Simulation summary

PBEsol predicts that Ag3PSe4 in P-43m has a DOS within ~0.2 eV of EF of 0.189 states/eV per atom, a polycrystalline shear modulus in the Voigt-Reuss-Hill approximation of 11.12 GPa, a Young's modulus E in the Hill approximation of 31.35 GPa, a c11 of 66.24 GPa, a c12 of 53.11 GPa and a c44 of 15.84 GPa.
optB88-vdW predicts that Sr4ZnIn in P4/mmm has a DOS within ~0.2 eV of EF of 0.798 states/eV per atom.
LDA (VWN) predicts that ZnPt2In in Pmm2 (+0.5% biaxial strain parallel to (010)) has a DOS within ~0.2 eV of EF of 0.276 states/eV per atom and a mean Fermi velocity ⟨vF⟩ of 10.31 10⁵ m/s.
vdW-DF2 gives Pd4CuAl3 in P4/mmm a DOS within ~0.2 eV of EF of 0.359 states/eV per atom.
HSE06 gives MnPt5 in Cmmm (-2% biaxial strain parallel to (010)) a DOS within ~0.2 eV of EF of 0.446 states/eV per atom, a spin polarisation in the vicinity of the Fermi level of 12.95 %, a largest local magnetic moment (spin contribution) of 4.337 Bohr magnetons, a ΔE vs. the undeformed cell of 12.11 meV per atom and a mean in-plane stress σ∥ (positive = tensile) of -6.701 GPa.
optB88-vdW predicts that V4In3 in P6/mmm (on the lattice of Ti4In3) has a DOS within ~0.2 eV of EF of 1.175 states/eV per atom and a spin polarisation in the vicinity of the Fermi level of 36.44 %.
PBEsol+SOC predicts that TiCu2Ga in Fm-3m has a DOS within ~0.2 eV of EF of 0.413 states/eV per atom and a mean Fermi velocity ⟨vF⟩ of 4.998 10⁵ m/s.
optPBE-vdW predicts that BaLaZr2O6 in P4/mmm (in the BaLaTi2O6 lattice) has a DOS within ~0.2 eV of EF of 0.326 states/eV per atom.